{"compound": "RbIn2AcBr6", "space_group": "R3", "method": "r2SCAN+rVV10", "average volume of rubidium atoms by Bader partitioning [Å³]": 29.3, "average volume of indium atoms by Bader partitioning [Å³]": 34.8, "average volume of actinium atoms by Bader partitioning [Å³]": 26.6, "average volume of bromine atoms by Bader partitioning [Å³]": 42.4}
{"compound": "Sc6CoSn2", "space_group": "P-62m", "method": "r²SCAN", "average volume of scandium atoms by Bader partitioning [Å³]": 14.0, "average volume of cobalt atoms by Bader partitioning [Å³]": 34.4, "average volume of tin atoms by Bader partitioning [Å³]": 39.5}